DFT results

| compound | space group | system | functional | result |
|---|---|---|---|---|
| Bi2 Ge1 Zr6(10-10) | P-62m | 6.6 Å film | DFT-r2SCAN | workfunction 3.69 eV |
| Al1 Ca1 F1 Ge1 O4 | C2/c | - | DFT-HSE06 | incompressibility 121 GPa |
| P1 Rh1 Ti1(10-10) | P-62m | 10.8 Å film | DFT-PBEsol | density of states N(E) averaged over approximately EF ± 0.2 eV 0.988 states/eV per atom |
| Ge3SiC4 | P-6m2 | neutral Ge vacancy (site 1 of 2), 32-atom cell, from the pure elements | MACE-MPA-0+D3(BJ) (machine-learned potential) | E_f 4.39 eV |